Formula & Space group & Method & Remark & Formation enthalpy [eV/atom] \\
\hline
Ge3 Si1 Sn2 & Cm & HSE06 & doubtful: it includes the strain energy of another functional's geometry & 0.06 \\
Ru1 Y1 & P6₃/mmc & HSE06 & - & -0.37 \\
C2 Cu1 K1 & P4/mmm & RPA@r2SCAN & - & 0.19 \\
GaAlSTe2 & Cc & LDA & - & -0.56 \\
Cl3 P1 Zn3 & Pm & r²SCAN & - & -0.99 \\
Ag1 Au1 Pd2 Si4 Sr2 & C222 & HSE06 & - & -0.57 \\
Cl1 Li1 O2 & C2/c & PBEsol+D3 & - & -1.04 \\
MoTiAl2 & P4/mmm & RPA@PBEsol & doubtful: it includes the strain energy of another functional's geometry & -0.30 \\